Computed values

Li2SrMg10 [Fmmm]; r2SCAN; V/N: 24.3 A^3/atom
cristobalite-like GeSe2 [I-42d]; the study of doping limits (r2SCAN+rVV10, against HSE06's band edges); p-type doping limit relative to the valence band maximum: -0.23 eV